Computed values

We ran HSE06 on a P substitutional on N (PN) (site 7 of 8) in YScN₂ (Pmm2) (1 out of 16) and found that its calculated maximum bandgap in the neighbourhood of the Fermi energy is 0.851 eV and its calculated electronic gap between occupied and empty levels is 0.851 eV. We ran DSH on a neutral Cd-on-S antisite in CdHg2STe2 (C2) (24-atom cell) and found that its calculated maximum bandgap in the neighbourhood of the Fermi energy is 1.086 eV and its calculated electronic gap between occupied and empty levels is 1.086 eV. When Ca₃V₂O₈ (C2/m) is calculated with HSEsol, the calculated maximum bandgap in the neighbourhood of the Fermi energy is 4.997 eV and the calculated electronic gap between occupied and empty levels is 4.997 eV. Experiment gives Ca3V2O8 (R3c) an optical gap of 3.5 eV (fundamental absorption boundary, optical absorption). We ran vdW-DF3-opt2 on a neutral Y vacancy in Y2CS (R-3m) (28-atom cell) and found that its calculated maximum bandgap in the neighbourhood of the Fermi energy is 0.300 eV and its calculated electronic gap between occupied and empty levels is 0.000 eV. When Ir substituting for Si in beta-cristobalite SiO2 (I-42d) (1 in 16) is calculated with evGW@r2SCAN (remark: doubtful), the calculated maximum bandgap in the neighbourhood of the Fermi energy is 5.637 eV. Measurements on undoped SiO2 (quartz, P3121) find a band gap of 9.0 eV (approximate). When In3GaSe4 (Cm) is calculated with HSE06+D3(BJ), the calculated maximum bandgap in the neighbourhood of the Fermi energy is 1.287 eV and the calculated electronic gap between occupied and empty levels is 1.287 eV. When a Se substitutional on Cu (SeCu) in SrCu₂O₂ (Fddd) (1 out of 12) is calculated with RS-DDH (remark: doubtful: the moment doesn't fit the electron count, so bands are partly filled on this k-mesh), the calculated maximum bandgap in the neighbourhood of the Fermi energy is 1.899 eV, the calculated electronic gap between occupied and empty levels is 0.000 eV, the total spin moment per cell is 0.750 μB and the maximum spin magnetic moment on a single atom is 0.235 μB. Experimentally, undoped SrCu2O2 (tetragonal, I41/amd) has an optical gap of 3.3 eV (direct, approximate). We ran HSE06 on an Al substitutional on Ga (AlGa) (next to 4 Sb) in Ga₂AsSb (P3m1) (1 out of 16) and found that its calculated maximum bandgap in the neighbourhood of the Fermi energy is 0.211 eV and its calculated electronic gap between occupied and empty levels is 0.211 eV. In the lab, undoped GaAs0.5Sb0.5 (alloy, F-43m) shows a band gap of 0.81 eV. We ran HSE06 on a neutral Y antisite on the Sc site (YSc) (site 2 of 2) in Y₃Sc₂In₂N₇ (R3m) (calculated in a cell of 42 atoms) and found that its calculated maximum bandgap in the neighbourhood of the Fermi energy is 1.900 eV and its calculated electronic gap between occupied and empty levels is 1.900 eV. When a Mg substitutional on Mo (MgMo) in tetragonal BaMoO₄ (1 out of 4) is calculated with r²SCAN (remark: doubtful: this method may have relaxed the cell to another structure than the given one), the calculated maximum bandgap in the neighbourhood of the Fermi energy is 1.817 eV and the calculated electronic gap between occupied and empty levels is 0.017 eV. In the lab, undoped BaMoO4 (scheelite, I41/a) shows an optical gap of 4.5 eV (powder, ball-milled 5 h at 500 rpm, crystallite size 24 nm, UV-Vis absorption). We ran HSE06 on an Ag substitutional on Au (AgAu) in K₃NaAu₂Bi₂ (Pm) (x_Ag = 25%) and found that its calculated maximum bandgap in the neighbourhood of the Fermi energy is 1.109 eV and its calculated electronic gap between occupied and empty levels is 1.109 eV. We ran HSE06 on In₅Al₂N₂P₅ (Imm2) and found that its calculated maximum bandgap in the neighbourhood of the Fermi energy is 0.550 eV and its calculated electronic gap between occupied and empty levels is 0.550 eV.